First-principles data

AgAl$_2$CuTe$_4$ [P1, no. 1], +1% biaxial strain in the (001) plane; r2SCAN; energy relative to the unstrained cell 1.507 meV/atom; mean in-plane stress, positive in tension 0.854 GPa
ordered Na$_{0.5}$Li$_{0.5}$VSe$_{1.5}$S$_{0.5}$ [C2/m, no. 12], +3% biaxial strain in the (001) plane; PBEsol; energy relative to the unstrained cell 13.44 meV/atom; mean in-plane stress, positive in tension 4.015 GPa
MoS$_2$ [P-6m2, no. 187], -1.5% biaxial strain in the (0001) plane; rev-vdW-DF2; energy relative to the unstrained cell 7.128 meV/atom; mean in-plane stress, positive in tension -4.188 GPa
orthorhombic Se$_2$Si, -3% biaxial strain in the (001) plane; r2SCAN+D3(BJ); energy relative to the unstrained cell 5.094 meV/atom; mean in-plane stress, positive in tension -1.031 GPa
GaNOZn [Pca2$_1$, no. 29], -3% uniaxial strain along [100]; PET-OMat-S (machine-learned potential); energy relative to the unstrained cell 6.630 meV/atom; uniaxial stress, positive in tension -5.790 GPa
stannite Cu2CdSnS4 [I-42m], +0.5% uniaxial strain along [100]; r2SCAN; energy relative to the unstrained cell 0.055 meV/atom; uniaxial stress, positive in tension 0.206 GPa
GeIrPd [P4/nmm, no. 129], -1% biaxial strain in the (100) plane; PET-OMAD-S (machine-learned potential); energy relative to the unstrained cell 2.455 meV/atom; mean in-plane stress, positive in tension -2.542 GPa
Cs2PtF6 [P-3m1], +1.5% shear strain between [1-100] and [11-20]; CHGNet 0.3.0 (machine-learned potential); energy relative to the unstrained cell 0.120 meV/atom; shear stress 0.124 GPa